| Compound | Space group | Case | Functional | Work function φ [eV] |
|---|---|---|---|---|
| LiTiPt2 | Fm-3m | (110) surface | PBEsol | 4.34 |